Simulation summary

CuMgCr4Se8 (space group F-43m) by r2SCAN meta-GGA -> rms vibrational amplitude of copper along a single axis at T = 298 K 0.108 angstrom, rms vibrational amplitude of magnesium along a single axis at T = 298 K 0.105 angstrom, rms vibrational amplitude of chromium along a single axis at T = 298 K 0.091 angstrom, rms vibrational amplitude of selenium along a single axis at T = 298 K 0.092 angstrom
CaMgNi4 (space group F-43m) by r2SCAN meta-GGA -> rms vibrational amplitude of calcium along a single axis at T = 298 K 0.082 angstrom, rms vibrational amplitude of magnesium along a single axis at T = 298 K 0.096 angstrom, rms vibrational amplitude of nickel along a single axis at T = 298 K 0.079 angstrom
La2HfO5 (space group Pnma) by r2SCAN meta-GGA -> rms vibrational amplitude of lanthanum along a single axis at T = 298 K 0.092 angstrom, rms vibrational amplitude of hafnium along a single axis at T = 298 K 0.063 angstrom, rms vibrational amplitude of oxygen along a single axis at T = 298 K 0.098 angstrom
CsNiBr3 (space group P63/mmc) by r2SCAN+U+rVV10 -> rms vibrational amplitude of cesium along a single axis at T = 298 K 0.162 angstrom, rms vibrational amplitude of nickel along a single axis at T = 298 K 0.123 angstrom, rms vibrational amplitude of bromine along a single axis at T = 298 K 0.134 angstrom
CoRu7 (space group P-6m2) by r2SCAN meta-GGA -> rms vibrational amplitude of cobalt along a single axis at T = 298 K 0.060 angstrom, rms vibrational amplitude of ruthenium along a single axis at T = 298 K 0.051 angstrom
Ba2Se3S (space group P1) by r2SCAN+rVV10 -> rms vibrational amplitude of barium along a single axis at T = 298 K 0.125 angstrom, rms vibrational amplitude of selenium along a single axis at T = 298 K 0.135 angstrom, rms vibrational amplitude of sulfur along a single axis at T = 298 K 0.138 angstrom
BaCuMgF7 (space group P2_1/c) by r2SCAN meta-GGA -> rms vibrational amplitude of barium along a single axis at T = 298 K 0.093 angstrom, rms vibrational amplitude of copper along a single axis at T = 298 K 0.076 angstrom, rms vibrational amplitude of magnesium along a single axis at T = 298 K 0.085 angstrom, rms vibrational amplitude of fluorine along a single axis at T = 298 K 0.104 angstrom
Na2Pr4O2Cl9 (space group P21/m) by r2SCAN meta-GGA -> rms vibrational amplitude of sodium along a single axis at T = 298 K 0.168 angstrom, rms vibrational amplitude of praseodymium along a single axis at T = 298 K 0.103 angstrom, rms vibrational amplitude of oxygen along a single axis at T = 298 K 0.098 angstrom, rms vibrational amplitude of chlorine along a single axis at T = 298 K 0.143 angstrom
Ba2SrF6 (space group Immm) by r2SCAN meta-GGA -> rms vibrational amplitude of barium along a single axis at T = 298 K 0.088 angstrom, rms vibrational amplitude of strontium along a single axis at T = 298 K 0.089 angstrom, rms vibrational amplitude of fluorine along a single axis at T = 298 K 0.110 angstrom
BaThBr6 (space group Pmma) by r2SCAN+rVV10 -> rms vibrational amplitude of barium along a single axis at T = 298 K 0.128 angstrom, rms vibrational amplitude of thorium along a single axis at T = 298 K 0.105 angstrom, rms vibrational amplitude of bromine along a single axis at T = 298 K 0.127 angstrom
C4H4BrCsN2O3 (space group P2_1/c) by r2SCAN+rVV10 -> rms vibrational amplitude of cesium along a single axis at T = 298 K 0.160 angstrom, rms vibrational amplitude of carbon along a single axis at T = 298 K 0.153 angstrom, rms vibrational amplitude of oxygen along a single axis at T = 298 K 0.182 angstrom, rms vibrational amplitude of nitrogen along a single axis at T = 298 K 0.159 angstrom, rms vibrational amplitude of hydrogen along a single axis at T = 298 K 0.213 angstrom, rms vibrational amplitude of bromine along a single axis at T = 298 K 0.167 angstrom
BaIn2Te2Se2 (space group Cccm) by r2SCAN+rVV10 -> rms vibrational amplitude of barium along a single axis at T = 298 K 0.130 angstrom, rms vibrational amplitude of indium along a single axis at T = 298 K 0.128 angstrom, rms vibrational amplitude of tellurium along a single axis at T = 298 K 0.127 angstrom, rms vibrational amplitude of selenium along a single axis at T = 298 K 0.125 angstrom